an O vacancy with added F near the interface of amorphous SiO2 on amorphous InGaZnO4 (model 2) (2.1 Å into the amorphous InGaZnO4 from interface 2) was studied in HSE06 (remark: one site in one model; a lower structure may be missing; not checked against measurements), where its E_bind (> 0 if bound) relative to interstitial F 7.0 Å into amorphous InGaZnO4, E_F at VBM (a-InGaZnO4) equals 1.10 eV.